Within GGA-PBEsol, In6PAs3Sb2 in P3m1 (remark: doubtful: it includes the strain energy of another functional's geometry) is found to have a formation energy of 0.0 eV/atom. Within PBE+U, monoclinic Cr1 F5 K2 in C2/m is found to have a formation energy of -3.1 eV/atom. Within SevenNet-l3i5 (machine-learned potential), rhombohedral Mg1 Se5 Zn4 in R3m is found to have a formation energy of -0.8 eV/atom. cubic Ag2 Au1 Cl6 Y1 in Fm-3m was studied in PW91, where its formation energy equals -0.8 eV/atom. KAlTe2 in Amm2 was studied in SevenNet-0 (machine-learned potential) (remark: doubtful: it includes the strain energy of another functional's geometry), where its formation energy equals -0.5 eV/atom. Ni2FeMo in P4/mmm was studied in GGA-PBE, where its formation energy equals 0.0 eV/atom. Within GGA-PBEsol, monoclinic Cd4 Mg3 Se1 Te6 in Cm is found to have a formation energy of -0.6 eV/atom. Experiment gives LaPt (Cmcm) a formation enthalpy of -199 kJ/mol (298 K, high temperature calorimetry). LaPt in Cmcm was studied in GGA-PBE, where its formation energy equals -1.1 eV/atom. Within vdW-DF-cx, hexagonal Sn1 Te4 W1 in P-6m2 is found to have a formation energy of 0.0 eV/atom. Within SevenNet-l3i5 (machine-learned potential), monoclinic In1 O7 Sc1 Si2 in C2 is found to have a formation energy of -2.7 eV/atom. Within RPBE, monoclinic Mo3 N4 Ti1 in P2/m (remark: doubtful: it includes the strain energy of another functional's geometry) is found to have a formation energy of -0.5 eV/atom. tetragonal Ge3 Sn1 in P-4m2 was studied in PET-MAD-S 1.6 (machine-learned potential), where its formation energy equals 0.0 eV/atom. Within vdW-DF2, monoclinic Pt1 Se4 W1 in P2/m is found to have a formation energy of -0.2 eV/atom. hexagonal Al3 Hf2 Sc2 in P6/mmm was studied in GGA-PBE (remark: doubtful: it includes the strain energy of another functional's geometry), where its formation energy equals -0.4 eV/atom. Within PET-MAD-S 1.6 (machine-learned potential), trigonal Al2 As4 B1 Sc1 in P3m1 is found to have a formation energy of -0.4 eV/atom. Cu3NiAl4 in R3 was studied in PET-OMat-S (machine-learned potential), where its formation energy equals -0.3 eV/atom.